DFT results

Neutral Cu on the Pt site (Cu_{Pt}) in orthorhombic PtCuPS2 (Cmc21, orthorhombic) (30-atom cell, from the pure elements) was studied in GGA-PBEsol, where its formation energy equals 2.2 eV.

Neutral Zr on the Na site (Zr_{Na}) in cubic NaAu3ZrTe4 (P-43m, cubic) (36-atom cell, from the pure elements) was studied in r²SCAN (remark: doubtful), where its formation energy equals 2.8 eV.